Computed values

Calculations on interstitial Cu atom in the vicinity of the a-Al2O3/a-InGa3Zn2O8 interface (distance to interface 2 = 1.0 Å, in a-InGa3Zn2O8, CN(O) = 4 at q = +3, CN(O) = 2 at q = +1) with r2SCAN (remark: one site in one model; shallow levels aren't counted; includes a wider rearrangement of the stack; the defect moves or rebonds away from this site) yield a stable charge state at the VBM of amorphous InGa3Zn2O8 of 3 e and a q(E_F = E_CBM), a-InGa3Zn2O8 of 2 e.